DFT results

According to HSE06, BaCuBSe₃ in C2/m, monoclinic (at 6 GPa) has a unit cell dimension a of 11.29 Å, a lattice constant b of 6.734 Å, a unit-cell edge length c of 7.838 Å, a density ρ of 5.747 g cm⁻³, a ⟨dNN⟩ of 2.204 Å and a shortest Ba–neighbor distance in the first coordination shell of 3.211 Å. According to PET-OMat-S (machine-learned potential), copper(II) sulfide (CuS) in P6₃mc, hexagonal (biaxially strained by +1.2% in the (0001) plane) has an E(ε) − E(0) of 1.716 meV per atom and a direction-averaged in-plane stress σip (positive for tension) of 1.311 GPa. According to r2SCAN, Ti₂FeIr₂PdAl₂ in P4̄m2, tetragonal (biaxially strained by -1% in the (001) plane) has a density of states within about 0.2 eV of the Fermi energy of 0.416 states/eV per atom, a spin polarisation near the Fermi level of 33.30 %, a highest spin moment of any atom of 1.503 μB, an E(ε) − E(0) of 1.404 meV per atom and a direction-averaged in-plane stress σip (positive for tension) of -1.649 GPa. At the HSE06 level, AgAuBi₂O₄ in C2/m, monoclinic shows an E_form of -0.7 eV/atom. According to PBEsol, ordered TiNb₀.₅Ta₁.₅N₃ in R3, rhombohedral has a V/N of 10 Å^3/atom. According to PET-OMat-S (machine-learned potential), CuNiSn in P4₂/mmc, tetragonal has an E_form of -0.1 eV/atom. At the PET-MAD-S 1.6 (machine-learned potential) level, Zr2Mo3Ir in R-3m (+3% shear strain between [11-20] and [1-100]) shows a lowest ω_opt(Γ) (< 0 if imaginary) of 86.77 cm-1. At the HSE06 level, Zn2SSe in P-4m2 (remark: without LO-TO splitting) shows a highest optical phonon frequency at Γ of 317 cm-1. According to r2SCAN-L, CdNbCu₄ in F4̄3m, cubic has a density of states within about 0.2 eV of the Fermi energy of 0.894 states/eV per atom. At the PBEsol level, Mn₃Ge₄S₃Se₄ in R3m, rhombohedral (remark: not the ground state) shows a V/N of 19 Å^3/atom. According to rMS-RPBEl, TaAl₂ in Cmmm, orthorhombic has a computed bandgap of 0.0 eV. At the PBEsol level, titanium(IV) nitride (Ti₃N₄) in R3̄m, rhombohedral shows a V/N of 10 Å^3/atom. At the rev-vdW-DF2 level, Sn₂PtS₆ in P3̄m1, trigonal (remark: without LO-TO splitting) shows a highest optical phonon frequency at Γ of 344 cm-1. According to WC, Ti₄RhCu in Cmmm, orthorhombic has a density of states within about 0.2 eV of the Fermi energy of 0.548 states/eV per atom. According to LDA, HfNb₂WO₁₀ in P4mm, tetragonal has a computed minimum direct band gap of 1.772 eV. According to vdW-DF-C09, FeRhCo₄ in Amm2, orthorhombic has a net magnetization of 1.5 μB per atom.